First-principles data

r²SCAN+U gives Be18Al3CrO24 [P-31m, no. 162] a rigidity modulus of 155 GPa and a Young's modulus of 375 GPa.
r2SCAN meta-GGA gives the (10-11) facet of HfTaCN [P-3m1, no. 164] a surface energy σ of 2.57 J/m².
r²SCAN+rVV10 predicts that Ag2HgBr4 [Cmmm, no. 65] has a rigidity modulus of 10 GPa and a Young's modulus of 27 GPa.
r2SCAN meta-GGA predicts that the (110) facet of AlSn6O8 [F-43m, no. 216] has an electron work function of 5.20 eV.
HSEsol gives Nb8Mo6O7 [P4/mmm, no. 123] an E_f of -1.44 eV per atom.
r²SCAN+D4 gives Si2CS2 [I-4m2, no. 119] a mean atomic volume of 16.4 Å3/atom.
HSE06 hybrid DFT gives GeSiB39As39 [Pmm2, no. 25] a total magnetic moment per atom of 0.00 μB per atom.
r2SCAN meta-GGA gives HfGe2N4 [P-3m1, no. 164] a mean atomic volume of 12.1 Å3/atom.
r2SCAN meta-GGA gives triclinic Mg2B2O5 an E_f of -2.85 eV per atom.
r2SCAN meta-GGA gives SrCN2 [Pnnm, no. 58] a calculated minimum direct band gap of 4.36 eV.
r²SCAN+rVV10 gives the (100) surface of MgO [Fm-3m] a surface energy σ of 1.27 J/m². In experiments on it, the surface energy is 1.2 J/m² ((100) face, fracture energy, fracture experiments).
r2SCAN meta-GGA predicts that the (011) surface of Y2TcRuBeB3 [Pc] has a surface energy σ of 1.97 J/m².
r2SCAN meta-GGA predicts that the (001) facet of Ti2SnO5 [Cmcm, no. 63] has an ionization potential of 4.70 eV.
r²SCAN+rVV10 predicts that Li2CaGe2Te4 [R-3m, no. 166] has a total magnetic moment per atom of 0.00 μB per atom.
Boltzmann equation in PET-MAD, on a structure that the potential relaxed and DFT didn't gives ordered Hg0.5Cd0.5SnP2 [I-4, no. 82] (temperature: 300) a relative coherence contribution to the lattice thermal conductivity at 300 K (BTE, machine-learned potential) of 0.95 %, a relative weight of the four-phonon channel in the scattering of phonons that carry heat, from MLIP-based Boltzmann transport at 300 K of 19.5 %, a κ-weighted median phonon MFP (MLIP, BTE, 300 K) of 145.3 nm, a BTE-calculated a-axis lattice thermal conductivity κL at T = 300 K using a machine learning potential (MLP) of 5.92 W/(m K), a κph,b (300 K, MLIP + BTE) of 5.92 W/(m K) and a κL,c(300 K) from MLIP + phonon BTE of 5.65 W/(m K).
r²SCAN+rVV10 gives Ba3Si4P6 [P21/m] an E_f of -0.83 eV per atom.